DFT results

| crystal | case | theory | remark | result |
|---|---|---|---|---|
| biaxially strained (+3.0%) clean Si(001)-(2×1) | reaction S (adatom) + Si (top layer) → S (top layer) + Si (adatom) (an adatom's exchange into the top layer), 2.51 nm² cell | r2SCAN+rVV10 | a bare dimer is flat rather than buckled in some state; on this stretched face a flat dimer may be lower | zero-point correction to the reaction energy -0.04 eV |
| TiO<sub>2</sub> (amorphous) | reaction Ti-O + HBr → Ti-Br + H-O of one molecule with one Ti-O bond, at one 1.74 Å bond picked as typical, with the attacked Ti bonded to 6 O, and the leaving O to 2 Ti at an angle of 165° to the bond | r2SCAN+rVV10 | a learned potential made the glass; other bonds change too; the molecule splits at another bond first; the attacked bond doesn't fully break | zero-point correction to the reaction energy (from the free gas and the empty glass) 0.19 eV |
| ZrO<sub>2</sub> (amorphous) | reaction Zr-O + H2S → Zr-SH + H-O of one molecule with one Zr-O bond, at one 2.01 Å bond picked for a low transition state, with the attacked Zr bonded to 6 O, and the leaving O to 3 Zr at angles of 99° and 151° to the bond | r2SCAN+rVV10 | a learned potential made the glass; other bonds change too; the attacked bond doesn't fully break | zero-point correction to the reaction energy (from the free gas and the empty glass) 0.17 eV |
| CaMgSi<sub>2</sub>O<sub>6</sub> (amorphous) | reaction Ca-O + NH3 → Ca-NH2 + H-O of one molecule with one Ca-O bond, at one 2.44 Å bond picked as typical, with the attacked Ca bonded to 5 O, and the leaving O to 1 Si, 1 Mg and 2 Ca at angles of 90°, 95° and 123° to the bond | r2SCAN+rVV10 | a learned potential made the glass; other bonds change too | zero-point correction to the reaction energy (from the free gas and the empty glass) 0.03 eV |
| (110) face of tungsten with 0.5 monolayer of atomic oxygen in a (2×1) superstructure on threefold-coordinated hollow sites | reaction Si2Cl6 → SiCl3* + SiCl3* (dissociative adsorption; SiCl3 = trichlorosilyl), 1.13 nm² cell | r2SCAN+rVV10 | - | zero-point correction to the reaction energy (from the separated reactants to the product) 0.05 eV |
| hydroxylated α-Al2O3(0001), with 15.3 bridging OH per nm² | reaction O-H* + (O)2SiHCl* → (O)3SiH* + HCl (later ligand exchange; following O-H* + SiHCl3 → O-SiHCl2* + HCl and then O-H* + O-SiHCl2* → (O)2SiHCl* + HCl; the grafted Si is bonded to two O of the surface), 1.37 nm² cell | r2SCAN+rVV10 | - | zero-point correction to the reaction energy (to the separated products) -0.16 eV |
| otherwise clean Ge(001)-2×1 at ε∥ = +1.5% | reaction GeH3* → GeH2* + H* (decomposition of an adsorbed fragment; the group's H moves to a surface Ge atom that is two bonds from its site, and its Ge atom bonds to a surface Ge atom that is two bonds from its site) at the two atoms of one dimer (Ge-GeH3 and Ge-H), 2.64 nm² cell | r2SCAN+rVV10 | a state with two lone dangling bonds may have a lower, spin-polarized form | zero-point correction to the reaction energy -0.01 eV |
| clean InAs (111)B substrate with the (2×2) surface structure | reaction PH3(g) → PH2* + H* (dissociative adsorption) at two atoms of one trimer (bare As and bare As), 1.92 nm² cell | r2SCAN+rVV10 | other bonds change too | zero-point correction to the reaction energy (from the separated reactants to the product) 0.03 eV |
| amorphous Si<sub>3</sub>N<sub>4</sub> surface with 4.3 F/nm² and 4.3 NH/nm² | etch step (*N)2(*NH)SiF + HF(g) → (*N)(*NH)SiF2 + *NH (HF breaking the Si-N back bond (to *N)), at the Si that starts bonded to F at 1.59, N at 1.69, N at 1.80 and N at 1.84 Å, whose 1.80 Å bond breaks, 1.16 nm² cell | r2SCAN+rVV10 | a ligand bridges two atoms, which the equation doesn't show; its edge-sharing tetrahedra may be unusually reactive; one patch of a glass that a learned potential made; one site of one small amorphous model; the surface is metastable, as it has a lower form | zero-point correction to the reaction energy (from the separated reactants to the product) 0.16 eV |
| hydroxylated monoclinic HfO2(001), with 7.6 bridging OH per nm² | reaction O-H* + O-AlMe2* → (O)2AlMe* + CH4 (later ligand exchange; following O-H* + AlMe3 → O-AlMe2* + CH4; the grafted Al is bonded to two O and one OH of the surface), 1.06 nm² cell | r2SCAN+rVV10 | other bonds change too | zero-point correction to the reaction energy (to the separated products) -0.05 eV |
| 3/4-ML F-covered GaN(0001) (ML = one F per top Ga) | etch step *GaF2 + *N + HF(g) + H2O(g) → *GaF2-F + *N-H + H2O(g), where F is shared with Ga (HF splitting its H-F bond over GaF2 and N, with H2O as the proton's relay), 1.05 nm² cell | r2SCAN+rVV10 | other bonds change too; the polar slab has an unscreened field | zero-point correction to the reaction energy (from the separated reactants to the separated products) 0.13 eV |
| InGaZnO<sub>4</sub> (amorphous) | reaction Ga-O + NH3 → Ga-NH2 + H-O of one molecule with one Ga-O bond, at one 1.84 Å bond picked as typical, with the attacked Ga bonded to 4 O, and the leaving O to 2 Ga and 1 Zn at angles of 118° and 122° to the bond | r2SCAN+rVV10 | a learned potential made the glass; other bonds change too; the attacked bond doesn't fully break | zero-point correction to the reaction energy (from the free gas and the empty glass) 0.11 eV |
| otherwise clean Si(001)-(2×1) with rebonded SB step edges | reaction Cl* + H* → HCl(g) (recombinative desorption) at the two atoms of the upper terrace's last dimer (Ge-Cl and Ge-H), 4.73 nm² cell | r2SCAN+rVV10 | a structure isn't fully relaxed; the steps were kept buckled, though a level form with spins is lower in some methods | zero-point correction to the reaction energy (to the separated products) -0.06 eV |
| α-AlF<sub>3</sub>(01-12) decorated with a single added AlF<sub>3</sub> unit | ligand transfer F* + Ga(NMe2)3 → NMe2* + GaF(NMe2)2, which hands NMe2 to the added Al atom (originally bonded to 5 F), 1.92 nm² cell | r2SCAN+rVV10 | the product has a lower form | zero-point correction to the reaction energy (from the separated reactants to the separated products) -0.03 eV |
| clean Ir(111) | reaction Mo(CO)6 → Mo(CO)5* + CO* (dissociative adsorption), 1.02 nm² cell | r2SCAN+rVV10 | other bonds change too | zero-point correction to the reaction energy (from the separated reactants to the product) -0.02 eV |
| HfF<sub>4</sub>(100) | ligand transfer F* + SiBr4 → Br* + SiFBr3, which hands Br to a top Hf atom (originally bonded to 6 F), 1.52 nm² cell | r2SCAN+rVV10 | the product has a lower form | zero-point correction to the reaction energy (from the separated reactants to the separated products) 0.02 eV |
| amorphous SiO2 with 4.1 F per nm² | etch step (*O)2SiF2 + H(g) → (*O)SiF2• + *OH (H• breaking the Si-O back bond, from the O side), at a site with one Si that starts bonded to F at 1.56, F at 1.58, O at 1.60 and O at 1.61 Å, whose 1.61 Å bond breaks, 1.45 nm² cell | r2SCAN+rVV10 | one patch of a glass that a learned potential made; one site of one small amorphous model; other bonds change too; the surface is metastable, as it has a lower form | zero-point correction to the reaction energy (from the separated reactants to the product) 0.26 eV |
| Hf<sub>2</sub>Si<sub>2</sub>O<sub>5</sub>N<sub>2</sub> (amorphous) | reaction Si-N + HBr → Si-Br + H-N of one molecule with one Si-N bond, at one 1.78 Å bond picked for a low product and as typical, with the attacked Si bonded to 3 O and 1 N, and the leaving N to 3 Si at angles of 116° and 120° to the bond | r2SCAN+rVV10 | a learned potential made the glass; the molecule falls apart with next to no barrier | zero-point correction to the reaction energy (from the free gas and the empty glass) 0.19 eV |
| bare wurtzite ZnO(10-10) | reaction SiH2Cl2 → SiH2Cl* + Cl* (dissociative adsorption), 1.34 nm² cell | r2SCAN+rVV10 | the path is probably at a poor site | zero-point correction to the reaction energy (from the separated reactants to the product) 0.03 eV |
| GaAs(110) with one OH on each top Ga and one H on each top As | etch step *AsH + HCl(g) → Cl (on 1 Ga) + *AsH-H (HCl splitting its H-Cl bond), 1.35 nm² cell | r2SCAN+rVV10 | the surface is metastable, as it has a lower form | zero-point correction to the reaction energy (from the separated reactants to the product) 0.08 eV |
| bare TiN(111) with Ti as the outermost layer | etch step SF6(g) → 6 F (each on 3 Ti) + S (on 3 Ti) (SF6 breaking its S-F bond), 0.93 nm² cell | r2SCAN+rVV10 | r2SCAN+rVV10's magnetism here may be an artefact | zero-point correction to the reaction energy (from the separated reactants to the product) -0.17 eV |
| Si(111), with one H on each top Si atom | etch step (*Si)SiBr3 + HBr(g) → *SiH + SiBr4(g) (HBr breaking the last Si-Si back bond; once the site has reacted with 2 HBr), 1.15 nm² cell | r2SCAN+rVV10 | may include the relief of strain in an etched pit | zero-point correction to the reaction energy (from the separated reactants to the separated products) 0.06 eV |
| Mo(110), with half a layer of O in threefold hollows (2×1) | reaction Hf(NMe2)4 → Hf(NMe2)3* + NMe2* (dissociative adsorption), 1.12 nm² cell | r2SCAN+rVV10 | - | zero-point correction to the reaction energy (from the separated reactants to the product) 0.03 eV |
| adsorbate-free GaP(110) | etch step (*Cl)(*PCl)GaCl2 → the surface without it + GaCl3(g) (GaCl3 leaving; once the site has reacted with 3 Cl2), 1.25 nm² cell | r2SCAN+rVV10 | - | zero-point correction to the reaction energy (to the separated products) -0.04 eV |
| Sc<sub>2</sub>O<sub>3</sub> (amorphous) | reaction Sc-O + HF → Sc-F + H-O of one molecule with one Sc-O bond, at one 2.45 Å bond picked as typical, with the attacked Sc bonded to 7 O, and the leaving O to 5 Sc at angles of 89°, 89°, 92° and 155° to the bond | r2SCAN+rVV10 | a learned potential made the glass; other bonds change too; the molecule falls apart with no barrier; the attacked bond doesn't fully break | zero-point correction to the reaction energy (from the free gas and the empty glass) 0.12 eV |